Computed values

non-crystalline HfO2 carrying 6.7 OH per nm² of surface, surface Hf atom (bonded to 6 O, and to I of the adsorbate; 3.2 Å below the adsorbate-free surface's top heavy atom) beside reacted HI (split into I (on Hf) and H (on O)), surface concentration Γ = 0.84 nm⁻² by r²SCAN ΔSCF on r²SCAN+rVV10 geometries (remark: its lab check passed, but had no case like this; one small patch, and a learned potential made the glass; its calibration, in a metal, may not carry over; other products may be lower; less sure for a transition metal in a compound) => Hf 4f7/2 core-electron binding energy (CEBE) from the adsorbate-free substrate's vacuum level on a scale anchored to one measured line 20.77 eV